r2SCAN run on BiCu₃S₄ in I4̄2m finished: incompressibility = 75 GPa